DFT results

| formula | space group | system | functional | remark | result | observed |
|---|---|---|---|---|---|---|
| CsHgSb | P63/mmc | - | PET-MAD-S 1.6+D3(BJ) (machine-learned potential) | - | elastic constant C44 11.22 GPa; polycrystalline Poisson's ratio ν (Hill average) 0.228; longitudinal wave velocity of the polycrystalline aggregate 2.606 km s⁻¹; polycrystalline transverse sound velocity 1.547 km s⁻¹; Debye temperature ΘD from the average sound velocity 149.5 K | - |
| Cd3Zn3S5Se | P3m1 | +1% uniaxial strain along [11-20] | DFT-PBEsol | - | mean transverse normal strain -0.327 % | - |
| trigonal gallium aluminum nitride GaAlN₂ | No. 156 | ε = -1.5% along [11̄00], all other strain components zero | DFT-PBEsol | without LO-TO splitting | maximum zone-center phonon frequency (no LO-TO splitting) 711 cm-1 | - |
| trigonal Ta₄NbVC₂N₄ | No. 156 | - | DFT-PBE | - | cell parameter a 2.962 angstrom; c-axis length 17.06 angstrom; crystallographic density Dx 12.14 g/cm3; avg. NN distance rNN 2.204 angstrom | - |
| AuAlTi2O6 | Pmm2 | at 5 GPa | DFT-PBEsol | - | cell parameter a 3.327 angstrom; b 8.679 angstrom; c-axis length 3.842 angstrom; crystallographic density Dx 6.222 g/cm3; avg. NN distance rNN 1.853 angstrom; minimum distance from Al to its nearest neighbors 1.739 angstrom | - |
| monoclinic W₂Re₂Se₇Te | No. 6 | ε = +3% along [100], all other strain components zero | PBE+D3(BJ) | - | avg. NN distance rNN 2.541 angstrom; minimum distance from Se to its nearest neighbors 2.480 angstrom; d_max from Se to its first coordination shell 2.620 angstrom | - |
| orthorhombic barium tin oxide BaSnO₃ | No. 65 | same cell size and shape as PbSnO₃ | DFT-PBE | doubtful | static εr 20.6 | unstrained BaSnO3 (perovskite, Pm-3m): static permittivity = 20 (ceramic, 293 K, at 1 MHz) |
| hexagonal lead zinc bismuth bromide PbZnBiBr | No. 187 | - | rev-vdW-DF2 | - | cell parameter a 3.600 angstrom; c-axis length 21.12 angstrom; crystallographic density Dx 7.868 g/cm3; avg. NN distance rNN 2.907 angstrom | - |